α-Al2O3 (#167), Ag-for-Al substitution, charge +1, spin 1/2, about C1 symmetry, nucleus: O with 4 Al at 1.84 to 2.01 Å, 4.22 Å from the atom with the most spin / HSE06 / p-orbital spin population in the atom's PAW sphere 0.015 electrons
amorphous Ga-Zn mixed oxide with a molar Ga-to-Zn ratio of 1:2, O atom (bonded to 1 Ga and 3 Zn; 2.93 Å from the defect) at interstitial H (charge -1; as H on metal; nearest metals Ga at 1.6 Å, Ga at 2.4 Å, Zn at 3.0 Å, Zn at 3.2 Å and Zn at 3.3 Å) / LAK on r2SCAN geometries (remark: such values missed their lab check; a learned potential made the glass; usually not the lowest form at this charge; includes a lasting rearrangement of the glass) / ¹⁷O C_Q -1.24 MHz
gas-phase dissociative ionization e⁻ + PtCl2(cod) → PtCl(cod)⁺ + Cl + 2 e⁻, cod: 1,5-cyclooctadiene / B2GP-PLYP-D3(BJ)//ωB97X-D3(BJ) (remark: not checked against measurements) / thermodynamic threshold energy at 0 K 10.32 eV
bilayer of BiTeBr (Br-Bi-Te from the bottom) on BiTeBr (Te-Bi-Br from the bottom) sliding from AbC AcB to AbC BaC stacking, stacking listed bottom to top, anions in uppercase / r2SCAN+rVV10 (remark: this method missed its lab check) / width of a shear stacking boundary according to the Frenkel-Kontorova model 3.09 nm